Computed values

## InMnNa2S4 (#10)
HSE results
calculated energy band gap: 0.00 eV

## CaMn2O14P4 (#1)
r2SCAN+U shifted to the HSE06 gap results
n(589 nm, E ⊥ ab): 1.65
index of refraction at 25° to the b-axis for a wavelength of 589 nm: 1.84
n (λ = 589 nm, E at 18° to a): 1.88

## O7ReSm3 (#38)
r²SCAN results
V/N: 13.7 Å3/atom

## IrO6Sr2Ti (#12)
r²SCAN results
average Bader volume of Sr: 15.5 Å^3
average Bader volume of Ti: 6.7 Å^3
average Bader volume of Ir: 11.5 Å^3
average Bader volume of O: 11.9 Å^3